First-principles data

* V₂MnBaK₂O₈ [P3̄m1], +2% biaxial strain in the (11-20) plane: EV93 magnetization M 0.4 μB/atom
* MgSc2Co [P4/mmm]: r²SCAN+SOC magnetization M 0.3 μB/atom
* V₂NbCr₃N₆ [P3m1]: TASK (remark: doubtful) magnetization M 0.7 μB/atom
* Hf3FeCo2 [P-3m1]: DFT (PBEsol) magnetization M 0.3 μB/atom
* Rh2O3(II)-type iron(III) oxide, +1% uniaxial strain along [100], other dimensions held: DFT (PBEsol) magnetization M 0.4 μB/atom [measured: unstrained Fe2O3 (phase not stated): saturation moment per atom = 0.48 μB (saturation moment at 0 K, printed per Fe atom, ferromagnetic form)]
* Ti₂VS₂Se₄ [P3m1], on the lattice of TaTi2S2Se4: v2-sregTM magnetization M 0.1 μB/atom
* Ga₅NiTaTi [P4/mmm], on the lattice of TiTaNiAl5: HSE12 magnetization M 0.4 μB/atom
* vanadium monotelluride (VTe) [Cmcm]: vdW-DF-cx magnetization M 0.0 μB/atom
* Fe₂RuSr₃Se₉ [P3̄m1]: HSE06 hybrid DFT (remark: doubtful) magnetization M 0.4 μB/atom
* NpIr2Si2 [P4/nmm]: WC (remark: not the ground state) magnetization M 0.7 μB/atom
* Gd4SnPTe2 [Imma], C2/m order with 46% unlike pairs: HSE06 hybrid DFT magnetization M 3.6 μB/atom
* Co₄EuP₃ [P4/mmm], +2% biaxial strain in the (001) plane, other dimensions held: HSE06 hybrid DFT magnetization M 0.9 μB/atom